Simulation summary

Ca₂BN₂F [No. 62] by r2SCAN → mass density 2.76 g/cm³, signed distance to the hull of all other phases (positive above) -20 meV/atom, cohesive energy Ec 5.57 eV atom⁻¹ [measured: density = 2.745 g/cm³ (orthorhombic, from X-ray cell)]
ScZnAl [No. 194] by r2SCAN → mass density 4.30 g/cm³, signed distance to the hull of all other phases (positive above) 16 meV/atom, cohesive energy Ec 3.50 eV atom⁻¹, density of states at the Fermi level 0.56 per eV per atom
TiNiSi-type MnCoSi by r2SCAN → mass density 6.55 g/cm³, signed distance to the hull of all other phases (positive above) -11 meV/atom, cohesive energy Ec 4.67 eV atom⁻¹, density of states at the Fermi level 0.21 per eV per atom
Co3CdN [Pm-3m] by r2SCAN → mass density 9.02 g/cm³, signed distance to the hull of all other phases (positive above) 77 meV/atom, cohesive energy Ec 3.93 eV atom⁻¹, density of states at the Fermi level 0.55 per eV per atom
La2Pt [P4/mmm] by r2SCAN → mass density 7.61 g/cm³, signed distance to the hull of all other phases (positive above) 141 meV/atom, cohesive energy Ec 5.29 eV atom⁻¹, density of states at the Fermi level 1.48 per eV per atom
Mn₂Ga₃ [No. 83] by r2SCAN → mass density 7.35 g/cm³, signed distance to the hull of all other phases (positive above) 28 meV/atom, cohesive energy Ec 3.17 eV atom⁻¹, density of states at the Fermi level 0.30 per eV per atom
SrCaO₂ [No. 123] by r2SCAN → mass density 4.25 g/cm³, signed distance to the hull of all other phases (positive above) 54 meV/atom, cohesive energy Ec 5.43 eV atom⁻¹
DyFe₆GaGe₅ [No. 187] by r2SCAN → mass density 8.33 g/cm³, signed distance to the hull of all other phases (positive above) 12 meV/atom
MgSnN2 [I-42d] by r2SCAN → mass density 5.09 g/cm³, signed distance to the hull of all other phases (positive above) 21 meV/atom, cohesive energy Ec 4.12 eV atom⁻¹
Mg₆Ge₂Si [No. 71] by r2SCAN → mass density 2.75 g/cm³, signed distance to the hull of all other phases (positive above) 0 meV/atom, cohesive energy Ec 2.82 eV atom⁻¹
Ruddlesden–Popper Sr₃V₂O₇ by r2SCAN → mass density 5.33 g/cm³, signed distance to the hull of all other phases (positive above) -1 meV/atom, cohesive energy Ec 5.92 eV atom⁻¹
Ti₂ZnGe₃ [No. 38] by r2SCAN → mass density 6.68 g/cm³, signed distance to the hull of all other phases (positive above) 44 meV/atom, cohesive energy Ec 4.13 eV atom⁻¹, density of states at the Fermi level 0.47 per eV per atom